Simulation summary

According to DFT-LDA, orthorhombic K4Ca2Cd2Bi3Sb (No. 42) has an energy of mixing from K2CaCdSb2 and K2CaCdBi2 in the P-4m2 structure of 0.640 meV/atom.